## dimerized Si(100) (2×1) with a monolayer of F, one on each dimer atom, Ti atom (in C6H18N3Ti; bonded to 3 N, and to F of the surface) of reacted Ti(NMe2)4 (split into C6H18FN3Ti (with F from the slab, with no bond to the surface) and C2H6N (on Si)), adsorbed at an areal density of 0.85/nm²
r2SCAN ΔSCF on r2SCAN+rVV10 geometries results
remark: its lab check passed, but had no case like this; its calibration, in a metal, may not carry over; other products may be lower; less sure for a transition metal in a compound
core-level Ti 2p3/2 binding energy (from the vacuum level of the adsorbate-free surface, calibrated to one measured line): 461.77 eV